YAlO3 (Imma) | DFT-r2SCAN | total-energy difference E − E_Pm-3m: -96.89 meV/atom
PbTiO3 (Amm2) | DFT-r2SCAN | total-energy difference E − E_Pm-3m: -14.51 meV/atom